Simulation summary

Rh2Zn3 [P4/m]
functional: r2SCAN meta-GGA
unscreened plasma frequency: 4.38 eV
root mean square (RMS) electron velocity on the Fermi surface: 6.85 ×10⁵ m/s
bulk resistivity × electron mean free path: 19.0 ×10⁻¹⁶ Ω m²
minimum unscreened plasma frequency: 4.35 eV
largest principal plasma frequency: 4.44 eV
product of bulk resistivity and mean free path (ρ0λ) along the optimal axis: 18.2 ×10⁻¹⁶ Ω m²

MgCuSn2As4 [I-4]
functional: r2SCAN+rVV10
unscreened plasma frequency: 3.14 eV
root mean square (RMS) electron velocity on the Fermi surface: 4.82 ×10⁵ m/s
bulk resistivity × electron mean free path: 25.1 ×10⁻¹⁶ Ω m²
minimum unscreened plasma frequency: 3.05 eV
largest principal plasma frequency: 3.19 eV
product of bulk resistivity and mean free path (ρ0λ) along the optimal axis: 24.4 ×10⁻¹⁶ Ω m²

WMo3B4 [Imm2]
functional: r2SCAN meta-GGA
unscreened plasma frequency: 5.56 eV
root mean square (RMS) electron velocity on the Fermi surface: 6.27 ×10⁵ m/s
bulk resistivity × electron mean free path: 10.6 ×10⁻¹⁶ Ω m²
minimum unscreened plasma frequency: 4.74 eV
largest principal plasma frequency: 5.96 eV
product of bulk resistivity and mean free path (ρ0λ) along the optimal axis: 9.16 ×10⁻¹⁶ Ω m²

ZrMnPt6 [P4/mmm]
functional: r2SCAN meta-GGA
unscreened plasma frequency: 4.49 eV
root mean square (RMS) electron velocity on the Fermi surface: 4.23 ×10⁵ m/s
bulk resistivity × electron mean free path: 11.6 ×10⁻¹⁶ Ω m²
minimum unscreened plasma frequency: 3.85 eV
largest principal plasma frequency: 4.78 eV
product of bulk resistivity and mean free path (ρ0λ) along the optimal axis: 10.5 ×10⁻¹⁶ Ω m²

Ni4Cu2Zn [C2/m]
functional: r2SCAN meta-GGA
unscreened plasma frequency: 4.92 eV
root mean square (RMS) electron velocity on the Fermi surface: 3.91 ×10⁵ m/s
bulk resistivity × electron mean free path: 10.5 ×10⁻¹⁶ Ω m²
minimum unscreened plasma frequency: 4.43 eV
largest principal plasma frequency: 5.34 eV
product of bulk resistivity and mean free path (ρ0λ) along the optimal axis: 8.83 ×10⁻¹⁶ Ω m²

Nb3Co8Pt [P3m1]
functional: r2SCAN meta-GGA
unscreened plasma frequency: 2.21 eV
root mean square (RMS) electron velocity on the Fermi surface: 1.58 ×10⁵ m/s
bulk resistivity × electron mean free path: 17.8 ×10⁻¹⁶ Ω m²
minimum unscreened plasma frequency: 1.74 eV
largest principal plasma frequency: 2.41 eV
product of bulk resistivity and mean free path (ρ0λ) along the optimal axis: 15.4 ×10⁻¹⁶ Ω m²

La2Ni3CuGe4 [P-4m2]
functional: r2SCAN meta-GGA
unscreened plasma frequency: 4.49 eV
root mean square (RMS) electron velocity on the Fermi surface: 5.36 ×10⁵ m/s
bulk resistivity × electron mean free path: 13.3 ×10⁻¹⁶ Ω m²
minimum unscreened plasma frequency: 3.31 eV
largest principal plasma frequency: 4.98 eV
product of bulk resistivity and mean free path (ρ0λ) along the optimal axis: 10.8 ×10⁻¹⁶ Ω m²

Cu2Ga2Al [Pmmn]
functional: r2SCAN meta-GGA
unscreened plasma frequency: 6.35 eV
root mean square (RMS) electron velocity on the Fermi surface: 10.4 ×10⁵ m/s
bulk resistivity × electron mean free path: 13.8 ×10⁻¹⁶ Ω m²
minimum unscreened plasma frequency: 5.19 eV
largest principal plasma frequency: 6.90 eV
product of bulk resistivity and mean free path (ρ0λ) along the optimal axis: 12.0 ×10⁻¹⁶ Ω m²